Compound, System, Theory, Remark, Activation energy relative to the molecule's lowest-energy state next to the bond [eV]
"SiO₂ (amorphous, densified)", "reaction Si-O + NH3 → Si-NH2 + H-O of one molecule with one Si-O bond, at the bond with the lowest-energy activated complex found", rev-vdW-DF2 on r2SCAN+rVV10 geometries, "barely checked against measurements; the glass is a bond-switching model; probably about 0.2 eV too low, to judge by coupled cluster on molecules", 0.85